* tantalum phosphide in I41md, #109, free-standing wire, 0.65 nm across and running along [110],, wire stoichiometry Ta5P5, 10 atoms in the 1D unit cell: PBEsol on rescaled r²SCAN geometries (remark: this method missed its lab check on elements' work functions; partly reconstructed from the ideal cut) electron work function 4.45 eV